Simulation summary

Task: estimate the transition-state theory on rev-vdW-DF2//r2SCAN+rVV10 result for the reaction MeSO3H → O3SMe* + H* (by O-H scission, opening one of the surface's Si-O bonds; MeSO3H = methanesulfonic acid) on amorphous SiO2 film surface with an areal OH density of 4.1/nm² (at a gas pressure of 10 Pa, in a 1.45 nm² simulation cell) (remark: this method missed its lab check on sticking probabilities; a lower path may exist; one patch of a glass that a learned potential made; the product can fall back, so it assumes a further step that takes 1 s; the slab has a lower form; with estimated vibrations).
Answer: log10 of the site-normalised net rate (s⁻¹) at 150 °C, parallel reactions not considered -4.2, log10 of the site-normalised net rate (s⁻¹) at 250 °C, parallel reactions not considered -5.8, log10 of the site-normalised net rate (s⁻¹) at 350 °C, parallel reactions not considered -7.5 and log10 of the site-normalised net rate (s⁻¹) at 450 °C, parallel reactions not considered -8.7

Q: What does transition-state theory on r2SCAN+rVV10 give for the reaction N-H* + Ru(tmm)(CO)3 → N-Ru(CO)3(tmm·H)* (Ru(tmm)(CO)3 = tricarbonyl(trimethylenemethane)ruthenium) at a full inhibitor layer of benzotriazole (bound by benzotriazole + NH2* → C6H4N3* + NH3; 3.4 per nm²) on amorphous Si3N4 with 4.3 NH2 and 4.3 NH per nm² (1.16 nm² cell, gas at 10 Pa) (remark: not checked against measurements; a higher saddle may lie on the way; from a constrained structure, not a true saddle; its edge-sharing tetrahedra may be unusually reactive; one patch of a glass that a learned potential made; the product can fall back, so it assumes a further step that takes 1 s; the slab has a lower form; the true top may be higher; with estimated vibrations)?
A: The log10 of the site-normalised net rate (s⁻¹) at 150 °C, parallel reactions not considered is -34.4, the log10 of the site-normalised net rate (s⁻¹) at 250 °C, parallel reactions not considered is -30.4 and the log10 of the site-normalised net rate (s⁻¹) at 350 °C, parallel reactions not considered is -27.7.